{"formula": "hexagonal Ni4CdCs5F15", "sg": "P63/mmc, No. 194", "xc": "r2SCAN+U shifted to the HSE06 gap", "n(E ⊥ c) at 589 nm": 1.57, "refractive index n in the crystallographic c direction at λ = 589 nm": 1.58}
{"formula": "trigonal MoWTe2Se2", "sg": "P3m1, No. 156", "xc": "r2SCAN shifted to the HSE06 gap + spin-orbit coupling", "n(E ⊥ c) at 589 nm": 4.72, "refractive index n in the crystallographic c direction at λ = 589 nm": 3.73}
{"formula": "monoclinic C13H11BrN2O3S", "sg": "P21, No. 4", "xc": "r2SCAN+rVV10 shifted to the HSE06 gap", "refractive index at 589 nm for light polarized along a": 1.96, "refractive index at 589 nm for light polarized along b": 2.07, "index of refraction at 589 nm for light polarized perpendicular to the ab-plane": 2.18}
{"formula": "triclinic C34H26", "sg": "P-1, No. 2", "xc": "r2SCAN+rVV10 shifted to the HSE06 gap", "index of refraction at 589 nm along a principal axis tilted 36° from b": 1.70, "refractive index (589 nm, 23° from c)": 2.07, "refractive index for 589 nm light polarised at an angle of 32° to the a-axis": 2.88}